Compound & Space group & System & Theory & Mean in-plane stress σ∥ (positive = tensile) [GPa] \\
\hline
gallium aluminum arsenide Ga2AlAs3 & Imm2 & +2% biaxial strain in the (001) plane & DFT-PBEsol & 2.088 \\
BaSrZr2O6 & Amm2 & -3% biaxial strain in the (010) plane & DFT-PBE & -9.872 \\
potassium lead tin oxide K2PbSnO3 & C2 & +2% biaxial strain in the (001) plane & PBE+D3(BJ) & 0.929 \\
NbPt3S6Se2 & P2/m & -1% biaxial strain in the (100) plane & PBE+D3(BJ) & -1.342 \\
BaSrHfTiO6 & F-43m & -1.6% biaxial strain in the (001) plane & DFT-PBEsol & -6.726 \\
Ge3Si5 & Pmm2 & +3% biaxial strain in the (001) plane & DFT-r2SCAN & 4.618 \\
tin tungsten oxide SnWO5 & Pmn2_1 & -1.5% biaxial strain in the (010) plane & DFT-r2SCAN & -6.762 \\
AgZn3 intermetallic & P-6m2 & +1.2% biaxial strain in the (0001) plane & optB88-vdW & 1.270 \\